DFT results

Al<sub>7</sub>GaN<sub>8</sub> in Cm, platinum at the gallium position, ordered alloy / r²SCAN with HSE06 band edges / ZPL energy for hole capture by the -1 charge state: 2.99 eV / reorganization energy for hole capture by the q = -1 defect: 0.72 eV / mean energy of the phonons coupled to hole capture by a centre of charge -1: 61 meV / classical nonradiative hole-trapping barrier (defect charge -1 before capture): 1.79 eV / PL band width W(300 K) for hole capture by the -1 state: 0.54 eV
Si on Ga's site with added H near the interface of Al2O3 on GaN(0001), at a depth of 0.9 Å in GaN, measured from interface 1 between its Ga face (0001) and Al<sub>2</sub>O<sub>3</sub> / DFT (r2SCAN) (remark: one site in one model; the passivant doesn't stay bonded at the defect; not checked against measurements) / H dissociation energy to an interstitial site 5.1 Å into GaN, E<sub>F</sub> at E<sub>V</sub> of GaN (positive if bound): 0.85 eV / H trapping energy relative to the H interstitial 5.1 Å into GaN (positive = bound), E<sub>F</sub> at the gap center of GaN: 0.85 eV
clean W(110), surface W atom (bonded to H and 10 W, and to C of the adsorbate; level with the adsorbate-free surface's top heavy atom; one of 2 alike) beside the adsorbed product of the step GaMe3 → GaMe2* + Me*, coverage 0.88 × 10¹⁴ cm⁻² / RPBE ΔSCF on r²SCAN+rVV10 geometries (remark: its lab check passed, but had no case like this; the product may have lower forms) / BE(W 4f7/2) relative to the Fermi edge with single-line experimental calibration: 31.24 eV / ΔBE(W 4f7/2) vs. the substrate peak: -0.15 eV
amorphous Ga-Zn oxide (Ga:Zn = 5:1), O atom (neighbours Ga at 1.85 Å (which has 4 O), Ga at 1.91 Å (5 O), Ga at 2.00 Å (5 O)), defect-free, quenched sample 4, 1 eV broadening, energy scale calibrated to ZnO's measured peak / LAK with a full core hole on r²SCAN geometries (remark: not checked against measurements; a learned potential made the glass) / oxygen K-edge photoabsorption cross section at peak 1 of 3: 1.19 Mb / absolute height of the 2nd of 3 peaks in the oxygen K-edge absorption spectrum: 0.79 Mb / O K-edge XANES intensity at the top of peak 3 of 3 (as a cross section): 0.67 Mb